First-principles data

* beta-Si₃N₄, Al atom occupying a Si lattice site adjacent to H at an interstitial site (Al_Si–Hᵢ), charge -1, spin 1/2, about Cs symmetry, nucleus: N with 2 Si at 1.70 Å and 1 Al at 1.84 Å, 2.37 Å from the atom with the most spin: PBEsol on HSE06 geometries (remark: this charge is never the stable one; the sign means little, as η is near 1) ¹⁴N NQCC -1.37 MHz
* Si, N at an interstitial site (Nᵢ), charge 0, spin 1/2, about Cs symmetry, nucleus: N with 3 Si at 1.73 to 1.78 Å, part of the defect, 1.73 Å from the atom with the most spin: DD-PBE0 on HSE06 geometries ¹⁴N NQCC -2.40 MHz, Voronoi spin population of the atom 0.018 electrons
* AlN, Mg atom occupying an Al lattice site (Mg_Al), charge 0, spin 1/2, about C3v symmetry, nucleus: N with 3 Al at 1.84 to 1.88 Å and 1 Mg at 1.99 Å, 3.33 Å from the atom with the most spin, mean of 3 alike: DD-PBE0 on HSE06 geometries (remark: the sign means little, as η is near 1) ¹⁴N NQCC -0.54 MHz
* wurtzite GaN (P63mc), Ga on N's site, charge -1, spin 1/2, about Cs symmetry, nucleus: N with 4 Ga at 1.92 to 1.96 Å, 3.28 Å from the atom with the most spin, mean of 4 alike: r²SCAN on HSE06 geometries ¹⁴N NQCC -0.51 MHz, Voronoi spin population of the atom 0.056 electrons
* β-Ga₂O₃, C atom occupying an O lattice site adjacent to a N atom occupying an O lattice site (C_O–N_O), charge 0, spin 1/2, on the O site with 3 Ga at a mean 1.87 Å and the O site with 3 Ga at a mean 1.87 Å, about Cs symmetry, nucleus: N with 1 C at 1.43 Å and 3 Ga at 1.97 to 2.06 Å, part of the defect, 1.43 Å from the atom with the most spin: r²SCAN on HSE06 geometries (remark: this charge is never the stable one; the sign means little, as η is near 1) ¹⁴N NQCC -1.85 MHz
* sinoite (Si₂N₂O), Cu atom occupying a Si lattice site (Cu_Si), charge +1, spin 2, about C1 symmetry, nucleus: N with 2 Si at 1.74 to 1.75 Å and 1 Cu at 1.88 Å, 1.88 Å from the atom with the most spin: r²SCAN on HSE06 geometries ¹⁴N NQCC 2.21 MHz, Voronoi spin population of the atom 0.631 electrons
* BN (F4̄3m, no. 216), N vacancy (V_N), charge 0, spin 1/2, about D2d symmetry, nucleus: N with 4 B at 1.56 to 1.60 Å, 1.6 Å from the atom with the most spin, mean of 4 alike: r²SCAN on HSE06 geometries ¹⁴N NQCC 0.52 MHz, Voronoi spin population of the atom -0.002 electrons
* hexagonal La2O3 (P-3m1), N on O's site next to a vacancy of La, charge +1, spin 1/2, on the O site with 4 La at a mean 2.39 Å, about C1 symmetry, nucleus: N with 2 O at 1.36 to 1.37 Å and 3 La at 2.96 to 3.26 Å, part of the defect and with the most spin: r²SCAN on HSE06 geometries ¹⁴N NQCC 4.92 MHz, Voronoi spin population of the atom 0.642 electrons
* ZrSiO₄ (I4₁/amd, no. 141), N atom occupying an O lattice site (N_O), charge 0, spin 1/2, about Cs symmetry, nucleus: N with 1 Si at 1.71 Å and 2 Zr at 2.19 to 2.28 Å, part of the defect and with the most spin: r²SCAN on HSE06 geometries ¹⁴N NQCC 5.92 MHz, Voronoi spin population of the atom 0.850 electrons
* alpha-Al₂O₃, C atom occupying an O lattice site adjacent to a N atom occupying an O lattice site (C_O–N_O), charge +1, spin 1, about C1 symmetry, nucleus: N with 1 C at 1.37 Å and 3 Al at 1.90 to 2.05 Å, part of the defect, 1.37 Å from the atom with the most spin: r²SCAN on HSE06 geometries (remark: the ground state is unsure) ¹⁴N NQCC 1.94 MHz, Voronoi spin population of the atom 0.368 electrons